Calculated properties

Task: estimate the RPBE//rev-vdW-DF2 result for the H₂O₂* → OOH* + H* step on iridium(111) carrying 2.5 preadsorbed N,N'-dimethylacetamidinate (Me-amd) ligands per nm² (1.61 nm² cell, Me-amd: N,N'-dimethylacetamidinate) (remark: it binds differently on the clean surface; the clean surface's cell may differ in width).
Answer: difference in gas-referenced transition-state energy between the covered and clean surfaces (covered − clean) -0.28 eV

Task: estimate the rev-vdW-DF2 result for the surface reaction SiH₃CH₃(a) → CH₃(a) + SiH₃(a) on Si-terminated Mo₃Si(110) with I preadsorbed at 5.9 atoms nm⁻² (cell cross-section 1.35 nm^2) (remark: this method missed its lab check on clean surfaces' barriers; the layer rearranges into a higher form than its reference, and a lower one may exist; it binds differently on the clean surface).
Answer: difference in gas-referenced transition-state energy between the covered and clean surfaces (covered − clean) 1.85 eV

Q: What does rev-vdW-DF2 give for the reaction (CH3)2NNH2* → N(CH3)2* + NH2* on Rh(111) precovered with 1.9 acac per nm² (1.57 nm² cell, acac: acetylacetonate) (remark: this method missed its lab check on clean surfaces' barriers; the clean surface's cell may differ in width)?
A: The difference in gas-referenced transition-state energy between the covered and clean surfaces (covered − clean) is 0.15 eV.

Task: estimate the optB88-vdW//rev-vdW-DF2 result for Ru(CO)₅* dissociation into Ru(CO)₄* and CO* on Ru(0001) with 7.5 preadsorbed NH per nm² (cell cross-section 1.59 nm^2) (remark: the same calculation in rev-vdW-DF2 missed its lab check on clean surfaces' barriers; the layer has a lower arrangement that the search missed).
Answer: difference in gas-referenced transition-state energy between the covered and clean surfaces (covered − clean) 0.18 eV

Task: estimate the RPBE//rev-vdW-DF2 result for the reaction WF₆(a) + H(a) → WF₅(a) + HF(a) on Si-terminated (112) tetragonal WSi₂ precovered to 7.2 H per nm² (cell cross-section 1.24 nm^2) (remark: the layer rearranges into a higher form than its reference, and a lower one may exist; only an estimate, as no saddle converged; the clean surface's value is doubtful; it binds differently on the clean surface).
Answer: difference in gas-referenced transition-state energy between the covered and clean surfaces (covered − clean) 0.94 eV

Task: estimate the optB88-vdW//rev-vdW-DF2 result for the reaction Mo((CH3)3CN)2(N(CH3)2)2* → Mo(CH3C(CH2)(CH3)N)((CH3)3CN)(N(CH3)2)2* + H* on Si-terminated tetragonal MoSi2(112) precovered with 4.8 CH3 per nm² (1.65 nm² cell) (remark: the same calculation in rev-vdW-DF2 missed its lab check on clean surfaces' barriers; the surface itself rearranges; the layer rearranges into a higher form than its reference, and a lower one may exist; it binds differently on the clean surface).
Answer: difference in gas-referenced transition-state energy between the covered and clean surfaces (covered − clean) 3.07 eV

Task: estimate the RPBE//rev-vdW-DF2 result for the surface reaction HCHO_ads → CH₂_ads + O_ads on Mo(110) with 2.9 × 10¹⁴ cm⁻² of preadsorbed (CH₃)₃CN (cell cross-section 1.75 nm^2) (remark: the clean surface's cell may differ in width).
Answer: difference in gas-referenced transition-state energy between the covered and clean surfaces (covered − clean) 0.56 eV

Task: estimate the r2SCAN+rVV10//rev-vdW-DF2 result for the surface reaction SiH₄* ⟶ SiH₃* + H* over Si-terminated MnP-type RhSi (011) (b < a < c) bearing 12.6 Si per nm² of precoverage (cell cross-section 1.58 nm^2) (remark: the same calculation in rev-vdW-DF2 missed its lab check on clean surfaces' barriers; the search may have missed a lower arrangement of the layer; it binds differently on the clean surface).
Answer: difference in gas-referenced transition-state energy between the covered and clean surfaces (covered − clean) 0.46 eV

Task: estimate the RPBE//rev-vdW-DF2 result for the reaction Ti(N(CH3)2)3(Cp)* → Ti(N(CH3)2)3* + (Cp)* on Si-terminated C54-TiSi2(111) precovered with 17.6 Ti per nm² (cell cross-section 1.82 nm^2) (remark: the program warned about an electronic state; it binds differently on the clean surface).
Answer: difference in gas-referenced transition-state energy between the covered and clean surfaces (covered − clean) -2.75 eV

Task: estimate the optB88-vdW//rev-vdW-DF2 result for the reaction Pt(CH3)3(Cp)* → Pt(CH3)2(Cp)* + CH3* on Si-terminated PtSi(011) (axes b < a < c) precovered with 2.5 H per nm² (1.58 nm² cell) (remark: the same calculation in rev-vdW-DF2 missed its lab check on clean surfaces' barriers; only an estimate, as no saddle converged; it binds differently on the clean surface).
Answer: difference in gas-referenced transition-state energy between the covered and clean surfaces (covered − clean) 0.11 eV

Task: estimate the r2SCAN+rVV10//rev-vdW-DF2 result for the reaction Cu(P(CH3)3)(acac)* → Cu(acac)* + P(CH3)3* on Al-terminated θ-CuAl2(001) precovered with 5.5 C2H5 per nm² (1.83 nm² cell, acac: acetylacetonate) (remark: the same calculation in rev-vdW-DF2 missed its lab check on clean surfaces' barriers; the surface itself rearranges; the layer rearranges into a higher form than its reference, and a lower one may exist; a lower path, on which other bonds change too, may exist; it binds differently on the clean surface; the clean surface's value is doubtful).
Answer: difference in gas-referenced transition-state energy between the covered and clean surfaces (covered − clean) 2.43 eV

Task: estimate the rev-vdW-DF2 result for the surface reaction SiH₃Cl* → SiH₃* + Cl* over CoSi(100) (Co/Si termination) at an acac coverage of 2.6 per nm² (1.56 nm² cell, acac: acetylacetonate) (remark: this method missed its lab check on clean surfaces' barriers; the barrier may be too high, as the path starts above the reactants' lowest state; the clean surface's cell may differ in width).
Answer: difference in gas-referenced transition-state energy between the covered and clean surfaces (covered − clean) 1.35 eV

Task: estimate the rev-vdW-DF2 result for the reaction AlH3(N(CH3)3)* → AlH3* + N(CH3)3* on Al/Ni-terminated NiAl(110) precovered with 3.0 Me-amd per nm² (1.64 nm² cell, Me-amd: N,N'-dimethylacetamidinate) (remark: this method missed its lab check on clean surfaces' barriers; getting through the layer probably has a higher barrier; it binds differently on the clean surface; the clean surface's cell may differ in width; the clean surface's value is doubtful).
Answer: difference in gas-referenced transition-state energy between the covered and clean surfaces (covered − clean) 1.36 eV

Task: estimate the rev-vdW-DF2 result for the reaction Ni(CH2CHCH2)(Cp)* → Ni(CH2CHCH2)* + (Cp)* on Ni/Si-terminated NiSi(111) precovered with 5.2 Cl per nm² (cell cross-section 1.16 nm^2) (remark: this method missed its lab check on clean surfaces' barriers; the saddle has no imaginary mode on a rigid slab; the layer rearranges into a higher form than its reference, and a lower one may exist; the search may have missed a lower arrangement of the layer; the clean surface was searched harder than the layer; DFT didn't follow the whole path; it binds differently on the clean surface; the clean surface's value is doubtful).
Answer: difference in gas-referenced transition-state energy between the covered and clean surfaces (covered − clean) 1.52 eV

Q: What does r2SCAN+rVV10//rev-vdW-DF2 give for Al(CH₃)₂Cl* → Al(CH₃)₂* + Cl* on Al/Ir-terminated IrAl(110) with 2.9 preadsorbed CH₂CHCH₂ per nm² (cell cross-section 1.02 nm^2) (remark: the same calculation in rev-vdW-DF2 missed its lab check on clean surfaces' barriers; the layer rearranges into a higher form than its reference, and a lower one may exist; the clean surface's value is doubtful)?
A: The difference in gas-referenced transition-state energy between the covered and clean surfaces (covered − clean) is 0.89 eV.